Calculated properties

1. O vacancy near the interface of SiO2 on the polar faces of 4H-SiC, 1.7 Å into amorphous SiO2 from interface 2 (C face, (000-1), of 4H-SiC), site bonded to 2 Si: HSE06 (remark: one site in one model; involves a charge that breaks a bond of the interface's own; this method missed its lab check) spacing of the (q/q−1) and (q+1/q) charge transition levels, U_eff = ε(q/q−1) − ε(q+1/q), at q = 0 1.68 eV, spacing of the (q/q−1) and (q+1/q) charge transition levels, U_eff = ε(q/q−1) − ε(q+1/q), at q = -1 0.92 eV
2. single oxygen vacancy near the interface between (100)-oriented orthorhombic HfO2 and the amorphous SiO2 beneath it, 2-coordinated site (all Si) in amorphous SiO2, 4.4 Å away from interface 1: r²SCAN (remark: one site in one model; not converged with the cell's size; the same calculation in HSE06 missed its lab check) spacing of the (q/q−1) and (q+1/q) charge transition levels, U_eff = ε(q/q−1) − ε(q+1/q), at q = +1 0.03 eV